{"compound": "a-SiO2 with an OH site density of 4.1 sites/nm²", "system": "reaction [C6H4N3]* + Mo(CO)6 → [C6H4N3]Mo(CO)5* + CO at a full inhibitor layer of benzotriazole (bound by benzotriazole + OH* → C6H4N3* + H2O; 2.1 per nm²), lateral cell area 1.45 nm², under 10 Pa of gas", "method": "transition-state theory on optB88-vdW//r²SCAN+rVV10", "remark": "not checked against measurements; an unconfirmed saddle; one patch of a glass that a learned potential made; the slab has a lower form; with estimated vibrations", "log10 of the net rate per site in s⁻¹ at 150 °C, ignoring competing reactions": -8.5, "log10 of the net rate per site in s⁻¹ at 250 °C, ignoring competing reactions": -6.9, "log10 of the net rate per site in s⁻¹ at 350 °C, ignoring competing reactions": -5.8}
{"compound": "amorphous Si3N4 with 4.3×10¹⁴ cm⁻² NH2 and 4.3×10¹⁴ cm⁻² NH", "system": "reaction C3H4F3S* → C3H3F3 + S* + H* at a full inhibitor layer of CF3C2H4SH (bound by CF3C2H4SH + NH2* → C3H4SF3* + NH3; 3.4 per nm²), 1.16 nm² supercell", "method": "transition-state theory on rev-vdW-DF2//r²SCAN+rVV10", "remark": "r2SCAN+rVV10 missed its lab check on layers' densities and losses; its edge-sharing tetrahedra may be unusually reactive; one patch of a glass that a learned potential made; the loss may only thin the layer; the slab has a lower form", "log10 of the net rate per site in s⁻¹ at 150 °C, ignoring competing reactions": -7.7, "log10 of the net rate per site in s⁻¹ at 250 °C, ignoring competing reactions": -3.8, "log10 of the net rate per site in s⁻¹ at 350 °C, ignoring competing reactions": -1.1, "log10 of the net rate per site in s⁻¹ at 450 °C, ignoring competing reactions": 0.9}
{"compound": "a-HfO2 with an OH site density of 6.7 sites/nm²", "system": "reaction O-H* + HfCp(NMe2)3 → O-Hf(C5H5)(NMe2)2* + HNMe2 (HfCp(NMe2)3 = (cyclopentadienyl)tris(dimethylamido)hafnium) at a full inhibitor layer of butylphosphonic acid (bound by BuPO3H2 + OH* → PC4H10O3* + H2O; 3.3 per nm²), less one molecule per cell,, lateral cell area 1.19 nm², under 10 Pa of gas", "method": "transition-state theory on HSE06-D3(BJ)//r²SCAN+rVV10", "remark": "not checked against measurements; from a constrained structure, not a true saddle; one patch of a glass that a learned potential made; with estimated vibrations", "log10 of the net rate per site in s⁻¹ at 150 °C, ignoring competing reactions": 4.1, "log10 of the net rate per site in s⁻¹ at 250 °C, ignoring competing reactions": 2.9, "log10 of the net rate per site in s⁻¹ at 350 °C, ignoring competing reactions": 1.2}
{"compound": "Ru (0001), bare", "system": "reaction HfCp2Cl2 → C10H9Cl2Hf* + H* (by C-H scission; HfCp2Cl2 = dichlorobis(cyclopentadienyl)hafnium) at a full inhibitor layer of acetic acid (bound by AcOH → C2H3O2* + ½ H2; 7.6 per nm²), lateral cell area 1.57 nm², under 10 Pa of gas", "method": "transition-state theory on optB88-vdW//r²SCAN+rVV10", "remark": "not checked against measurements; a surface atom is drawn up, over an unknown barrier; from a constrained structure, not a true saddle; the final products' energy is unknown; with estimated vibrations", "log10 of the net rate per site in s⁻¹ at 150 °C, ignoring competing reactions": -62.4, "log10 of the net rate per site in s⁻¹ at 250 °C, ignoring competing reactions": -50.8, "log10 of the net rate per site in s⁻¹ at 350 °C, ignoring competing reactions": -42.9}
{"compound": "amorphous Al2O3 with 7.2 OH per nm²", "system": "reaction O-[C3H9Si]* + HfCl4 → O-HfCl3* + [C3H9Si]Cl at a full inhibitor layer of (dimethylamino)trimethylsilane (bound by SiMe3(NMe2) + H* → SiC3H9* + C2H7N; 2.7 per nm²), 1.11 nm² cell, gas at 10 Pa", "method": "transition-state theory on ωB97M-V//r²SCAN+rVV10", "remark": "not checked against measurements; one patch of a glass that a learned potential made; the slab has a lower form; with estimated vibrations", "log10 of the net rate per site in s⁻¹ at 150 °C, ignoring competing reactions": -4.7, "log10 of the net rate per site in s⁻¹ at 250 °C, ignoring competing reactions": -4.1, "log10 of the net rate per site in s⁻¹ at 350 °C, ignoring competing reactions": -3.7}
{"compound": "W (110), bare", "system": "reaction [C5H14NSi]* + Hf(NEtMe)4 → NEtMe* + [C5H14NSi]Hf(NEtMe)3* (Hf(NEtMe)4 = tetrakis(ethylmethylamido)hafnium) at a full inhibitor layer of (dimethylamino)trimethylsilane (bound by SiMe3(NMe2) → SiC5H14N* + ½ H2; 2.0 per nm²), lateral cell area 1.48 nm², under 10 Pa of gas", "method": "transition-state theory on optB88-vdW//r²SCAN+rVV10", "remark": "not checked against measurements; from a constrained structure, not a true saddle; its electronic state is in doubt; the final products' energy is unknown; with estimated vibrations", "log10 of the net rate per site in s⁻¹ at 150 °C, ignoring competing reactions": -24.7, "log10 of the net rate per site in s⁻¹ at 250 °C, ignoring competing reactions": -21.4, "log10 of the net rate per site in s⁻¹ at 350 °C, ignoring competing reactions": -19.1}
{"compound": "pristine TiN(100)", "system": "reaction PhNMe2 → C8H10N* + H* (by C-H scission, on the surface's metal atoms; PhNMe2 = N,N-dimethylaniline), lateral cell area 1.16 nm², under 10 Pa of gas", "method": "transition-state theory on optB88-vdW//r²SCAN+rVV10", "remark": "r2SCAN+rVV10 missed its lab check on sticking probabilities; assumes that the H is carried off", "log10 of the net rate per site in s⁻¹ at 150 °C, ignoring competing reactions": -5.6, "log10 of the net rate per site in s⁻¹ at 250 °C, ignoring competing reactions": -3.7, "log10 of the net rate per site in s⁻¹ at 350 °C, ignoring competing reactions": -3.4, "log10 of the net rate per site in s⁻¹ at 450 °C, ignoring competing reactions": -3.2}